Simulation summary

PBEsol predicts that RbIrS2 (space group R-3m, #166) has a volume of 24.5 Å³ per atom.